formula & space group & system & functional & ionisation energy by HSE06 [eV] & electron affinity by HSE06 [eV] \\
\hline
PbF$_{3}$ & R$\bar{3}$ & (2$\bar{1}$$\bar{1}$6) surface, atoms: as cut & HSE06, as a correction to r2SCAN+rVV10 & 10.05 & 6.18 \\